DFT results

| formula | system | method | remark | film energy relative to the wurtzite-type film [meV per formula unit] |
|---|---|---|---|---|
| layered hexagonal GaN, held flat | in-plane cell vectors of the wurtzite phase's (0001) plane scaled by 0% biaxial strain | PBEsol | not checked against measurements | 559.0 |
| h-BN-like AlN with 27.1% Sc substitution on the cation sublattice, layers constrained to be planar | pinned to the wurtzite polymorph's (0001) surface mesh, biaxial in-plane strain of +1%, cation disorder from a single Al₃₅Sc₁₃N₄₈ SQS | r2SCAN+rVV10 | not checked against measurements | 206.5 |
| layered hexagonal (held flat) Al0.75Sc0.25N with Y on 8.33% of the cation sites | clamped to the wurtzite phase's (0001) plane at +3% biaxial strain, one quasi-random Al32Sc12Y4N48 cell | r2SCAN+rVV10 | not checked against measurements | 111.1 |
| layered hexagonal AlN alloyed with Mg and Ta (25% and 12.5% of the cation sublattice, respectively), flat layers imposed | pinned to the wurtzite polymorph's (0001) surface mesh, biaxial in-plane strain of +1%, cation disorder from a single Al₃₀Mg₁₂Ta₆N₄₈ SQS | r2SCAN+rVV10 | not checked against measurements | 161.3 |
| h-BN-like AlN with 8.33% In substitution on the cation sublattice, layers constrained to be planar | pinned to the wurtzite polymorph's (0001) surface mesh, biaxial in-plane strain of +2%, cation disorder from a single Al₄₄In₄N₄₈ SQS | r2SCAN+rVV10 | not checked against measurements | 326.2 |
| h-BN-like Al₀.₆₇Sc₀.₃₃N with 16.7% Ga substitution on the cation sublattice, layers constrained to be planar | pinned to the wurtzite polymorph's (0001) surface mesh, biaxial in-plane strain of +1%, cation disorder from a single Al₂₄Sc₁₆Ga₈N₄₈ SQS | HSE06 on r2SCAN+rVV10 geometries | not checked against measurements | 208.4 |
| h-BN-like GaN with 8.33% B substitution on the cation sublattice, layers constrained to be planar | pinned to the wurtzite polymorph's (0001) surface mesh, biaxial in-plane strain of -3%, cation disorder from a single Ga₄₄B₄N₄₈ SQS | HSE06 on r2SCAN+rVV10 geometries | not checked against measurements | 528.7 |
| h-BN-like GaN with 16.7% B substitution on the cation sublattice, layers constrained to be planar | pinned to the wurtzite polymorph's (0001) surface mesh, biaxial in-plane strain of +1%, cation disorder from a single Ga₄₀B₈N₄₈ SQS | r2SCAN+rVV10 | not checked against measurements | 393.7 |
| layered hexagonal (held flat) GaN with Sc on 8.33% of the cation sites | clamped to the wurtzite phase's (0001) plane at -1% biaxial strain, one quasi-random Ga44Sc4N48 cell | PBEsol | not checked against measurements | 541.5 |
| h-BN-like AlN with 8.33% B substitution on the cation sublattice, layers constrained to be planar | pinned to the wurtzite polymorph's (0001) surface mesh, biaxial in-plane strain of +2%, cation disorder from a single Al₄₄B₄N₄₈ SQS | PBEsol | not checked against measurements | 261.6 |
| layered hexagonal (held flat) GaN with Y on 16.7% of the cation sites | clamped to the wurtzite phase's (0001) plane at 0% biaxial strain, one quasi-random Ga40Y8N48 cell | r2SCAN | not checked against measurements | 439.5 |
| h-BN-like AlN with 8.33% Lu substitution on the cation sublattice, layers constrained to be planar | pinned to the wurtzite polymorph's (0001) surface mesh, biaxial in-plane strain of +3%, cation disorder from a single Al₄₄Lu₄N₄₈ SQS | r2SCAN | not checked against measurements | 204.1 |